Computed values

At the DFT-r2SCAN level, Al substituting for Sn (next to 3 S and 3 Se) in Pb3Sn3S4Se2 [P-1] (1 in 9) (remark: doubtful: the cells may differ in a second way, such as a distortion that only some of them made, so their differences needn't come from the stated change) shows a unit cell dimension a of 4.290 Å, a lattice constant b of 8.410 Å, a cell parameter along the c axis of 9.473 Å, an average distance from the impurity site to the 6 nearest atoms of 2.669 Å and a per-atom volume change ΔV/V_0 of 1.583 %.

At the HISS+SOC level, SnPt2SSe5 [P3m1] shows a calculated largest E_g near the Fermi energy of 0.709 eV and a calculated occupied-unoccupied gap of 0.709 eV.